First-principles data

compound	symmetry	method	formation energy referenced to the F-43m phases of LiZnP and LiZnN [meV atom⁻¹]
Li4Zn4PN3	P-43m	WC	108.0